Simulation summary

PET-OMat-S (machine-learned potential) gives Hf$_3$TiC$_4$ [Cmce, orthorhombic] an aggregate shear-wave velocity V$_S$ of 3.662 km s⁻¹ and a Debye temperature (elastic) of 518.4 K.
PET-OMat-S (machine-learned potential) predicts that MnPd$_3$PtZn$_3$ [Pmmm, orthorhombic] has an aggregate shear-wave velocity V$_S$ of 2.205 km s⁻¹ and a Debye temperature (elastic) of 301.1 K.
SevenNet-l3i5 (machine-learned potential) gives Cs$_2$AgCuBr$_5$Cl [I4mm, tetragonal] an aggregate shear-wave velocity V$_S$ of 1.190 km s⁻¹ and a Debye temperature (elastic) of 123.1 K.
PBEsol predicts that CsK$_5$H$_4$F$_2$ [C2/m, monoclinic] has an aggregate shear-wave velocity V$_S$ of 2.274 km s⁻¹ and a Debye temperature (elastic) of 267.9 K.